Calculated properties

When D022 tantalum trialuminide is calculated with DFT (PBE), the density is 6.802 g/cm³, the mean distance to the nearest neighbour is 2.731 Å, the lattice constant a is 3.862 Å, the lattice constant c is 8.574 Å and the mean distance from the Al site to its 12 nearest neighbours is 2.834 Å. As measured, it has a density of 7.02 g/cm³ (given as specific gravity) and a = 5.433 Å (D0_22 type, larger face-centred cell). When TaSi5C6 [P3m1] is calculated with DFT (r2SCAN), the density is 4.957 g/cm³, the mean distance to the nearest neighbour is 1.908 Å, the lattice constant a is 3.119 Å, the lattice constant c is 15.64 Å and the mean distance from the Ta site to its 4 nearest neighbours is 2.068 Å.